Within ωB97M-V/C-PCM//B3LYP-D4, the cleavage of the Ge-H bond in GeH(GeH3)2-H (Ge cluster model) by aqueous HF2⁻ (extra explicit H2O: 2, etchant: 1 mol/L, pathway: direct, no adduct) (remark: this method missed its lab check; ωB97M-V's barriers for Ge and SiGe are far above those from measured etch rates) is found to have an overall free-energy barrier ΔG‡ (25 °C, largest climb from the reactants or any earlier minimum) of 143.1 kJ/mol and a log10 of the per-bond transition state theory rate in s⁻¹ at 25 °C in 1 M etchant of -12.3.

Within HSE, LiRuIn2 (space group Fm-3m) (r2SCAN structure) is found to have a Fermi velocity averaged over the Fermi surface of 8.61 ×10⁵ m/s.